DFT results

- non-crystalline InGaZnO₄, O atom (bonded to 3 Ga; 3.65 Å from the defect) at interstitial H (charge +1; as a hydroxyl; nearest metals Ga at 2.4 Å, Ga at 2.6 Å, In at 2.7 Å, In at 2.8 Å and In at 2.8 Å): LAK on r²SCAN geometries (remark: such values missed their lab check; a learned potential made the glass) quadrupole coupling C_Q of ¹⁷O 4.25 MHz